Computed values

PBE0@PBE gives MgSn3O4 (P4mm) a computed band gap of 2.32 eV.
GW (G₀W₀@PBE) gives marcasite-type FeP2 (Pnnm, No. 58) (biaxial ε_∥ = +1.5%, (001) plane) a computed band gap of 0.45 eV. In the lab, unstrained FeP2 (C18, Pnnm) shows a band gap of 0.4 eV.
DFT-LDA predicts that orthorhombic WTiV2O8 (Cmmm, No. 65) has a computed band gap of 0.00 eV.
r²SCAN predicts that trigonal Cd3Zn3S5Te (P3m1, No. 156) has a computed band gap of 0.68 eV.